Computed values

Task: estimate the r2SCAN meta-GGA result for a (11-20) slab of FrLuS2 (R-3m, No. 166) (d_slab = 4.0 Å).
Answer: ionisation energy 5.13 eV

Task: estimate the DFT-LDA result for a (110) slab of zinc-blende BP (F-43m, No. 216) (d_slab = 19.2 Å).
Answer: ionisation energy 5.67 eV

Task: estimate the HSE06 hybrid DFT result for a (110) slab of PbZrF6 (Cmme, No. 67) (d_slab = 12.5 Å).
Answer: ionisation energy 9.50 eV

Q: What does LAK give for the (110) surface of Li2CaI4 (C2/m) (13.0 Å film)?
A: The ionisation energy is 6.75 eV.

Task: estimate the r2SCAN meta-GGA result for a (110) slab of TiSiC2 (Pmc2_1, No. 26) (d_slab = 11.4 Å).
Answer: ionisation energy 4.41 eV

Q: What does r²SCAN+SOC give for a (11-20) slab of Th2N2Se (P-3m1, No. 164) (d_slab = 8.0 Å)?
A: The ionisation energy is 4.04 eV.

Task: estimate the SCAN result for a 2D slab of Ca2MnBr6 (C2/m, No. 12) (1 ML).
Answer: ionisation energy 6.86 eV

Q: What does r2SCAN meta-GGA give for a (110) slab of Tl2RuCl2Br4 (C2/m, No. 12) (d_slab = 11.3 Å)?
A: The ionisation energy is 6.11 eV.